First-principles data

| compound | space group | system | method | result |
|---|---|---|---|---|
| Ba₂NiBiO₆ | Fm3̄m | Mn on the Ni site (MnNi), 1 in 4 | HSE06 | electronic density of states near the Fermi level (within about 0.4 eV) 0.065 states/eV per atom; spin polarisation near the Fermi level 95.80 %; net spin magnetization integrated over the cell 7 Bohr magnetons; largest local spin magnetic moment μ_spin 2.922 Bohr magnetons |
| AgAs₂ | P2₁/c | - | LDA | calculated minimum direct band gap 0.671 eV |